Calculated properties

## Sr7Ag3 (space group P63mc), (10-12) surface
r2SCAN results
E_surf: 0.5 J/m2

## NiPd(BO₃)₂ (space group No. 148)
r2SCAN+U results
volumetric mass density: 5.22 g/cm3
ΔE vs. competing phases: -20 meV atom⁻¹

## Pt₂CuSn₂ (space group No. 164)
r2SCAN+rVV10 results
remark: with spin-orbit coupling
ΔE vs. competing phases: 111 meV atom⁻¹

## willemite (Zn₂SiO₄), (112̄0) face
PBEsol results
E_surf: 1.0 J/m2

## ScInSb2B3N3Te6 (space group P3)
HSE06 results
calculated band gap E_g: 0.7 eV

## V₂CH₂ (space group No. 164)
PBEsol results
bulk modulus: 233 GPa

## orthorhombic AgInS₂, (010) face
r2SCAN results
E_surf: 0.4 J/m2

## Lu₄HfGe₂O₁₂ (space group No. 8)
HSE06 results
calculated band gap E_g: 5.9 eV